First-principles data

Crystal  Space group  Method  Result
SrCoAs2O7  P21/c  r2SCAN+U  mean electron effective mass 0.51 electron masses
ScZrIn6  P4/mmm  r²SCAN  electrons per atom (filled shells, Sc 3d) 2.0; band centre from the Fermi level (filled shells, Sc 3d) -1.91 eV; electrons per atom (filled shells, Zr 4d) 3.3; band centre from the Fermi level (filled shells, Zr 4d) -2.20 eV; electrons per atom (filled shells, In 5s) 1.1; band centre from the Fermi level (filled shells, In 5s) -5.90 eV
Sr3PuRe2N8  P-3m1  r²SCAN  mean electron effective mass 9.20 electron masses
Ta2Pd9Te  P4/mmm  r²SCAN  mean interband ε2 from 800 to 2500 nm 31